Computed values

| Compound | Case | Theory | Remark | Result |
|---|---|---|---|---|
| pristine anatase TiO2(101) | ordered monolayer of the phosphonic acid C12H27O3P (R-PO(OH)2 → RPO3H* + H*, R = dodecyl, H* on a surface anion), grafting density 2.58 molecules/nm², 1 per simulation cell | optB88-vdW on rev-vdW-DF2 geometries | not checked against measurements | reaction energy per molecule relative to the uncoated surface and gas-phase molecules (negative = favorable) -3.69 eV |
| pristine W(110) | ordered monolayer of the phosphonic acid C12H27O3P (R-PO(OH)2 → RPO3* + H2, R = dodecyl), grafting density 3.54 molecules/nm², 1 per simulation cell | optB88-vdW on rev-vdW-DF2 geometries | not checked against measurements | reaction energy per molecule relative to the uncoated surface and gas-phase molecules (negative = favorable) -4.76 eV |
| pristine (-111) facet of monoclinic-phase ZrO2 | ordered monolayer of the sulfonic acid C12H26O3S (R-SO3H → RSO3* + H*, R = dodecyl, H* on a surface anion), grafting density 4.51 molecules/nm², 2 per simulation cell | BEEF-vdW on rev-vdW-DF2 geometries | not checked against measurements | reaction energy per molecule relative to the uncoated surface and gas-phase molecules (negative = favorable) -2.34 eV |
| pristine (0001) face of the α polymorph of Al2O3 | ordered monolayer of the carboxylic acid C11H5F17O2 (R-COOH → RCOO* + H*, R = 1H,1H,2H,2H-perfluorodecyl, H* on a surface anion), grafting density 3.41 molecules/nm², 2 per simulation cell | BEEF-vdW on rev-vdW-DF2 geometries | not checked against measurements; includes a rearrangement of the surface | reaction energy per molecule relative to the uncoated surface and gas-phase molecules (negative = favorable) -2.99 eV |
| pristine (-111) facet of monoclinic-phase HfO2 | ordered monolayer of the thiol C11H22S (R-SH → RS* + H*, R = undec-10-enyl, H* on a surface anion), grafting density 2.29 molecules/nm², 1 per simulation cell | BEEF-vdW on rev-vdW-DF2 geometries | not checked against measurements | reaction energy per molecule relative to the uncoated surface and gas-phase molecules (negative = favorable) -1.72 eV |
| H:Si(100)-(2×1) with one Si–H bond per dimer atom | ordered monolayer of the alkene C8H3F5 (Si-H* + R-CH=CH2 → Si-CH2CH2R*, R = pentafluorophenyl), grafting density 3.38 molecules/nm², 2 per simulation cell | BEEF-vdW on rev-vdW-DF2 geometries | not checked against measurements | reaction energy per molecule relative to the uncoated surface and gas-phase molecules (negative = favorable) -1.67 eV |
| pristine Au(111) | ordered monolayer of the phosphonic acid C10H6F17O3P (R-PO(OH)2 → RPO3H* + ½ H2, R = 1H,1H,2H,2H-perfluorodecyl), grafting density 2.75 molecules/nm², 1 per simulation cell | BEEF-vdW on rev-vdW-DF2 geometries | not checked against measurements; without the herringbone reconstruction | reaction energy per molecule relative to the uncoated surface and gas-phase molecules (negative = favorable) -0.86 eV; work function Φ of the uncoated substrate 5.37 eV |
| bare Mo(110) | ordered monolayer of the sulfonic acid C8H18O3S (R-SO3H → RSO3* + ½ H2, R = octyl), 3.58 molecules per nm², 1 per cell | BEEF-vdW on rev-vdW-DF2 geometries | not checked against measurements | reaction energy per molecule relative to the uncoated surface and gas-phase molecules (negative = favorable) -2.66 eV; work function Φ of the uncoated substrate 4.79 eV |